Simulation summary

According to HSE06, rubidium hexaiodopalladate(1 1 1) surface (Fm-3m) (19.1 Å film) has a calculated direct gap E<sub>g</sub>,dir of 0.773 eV.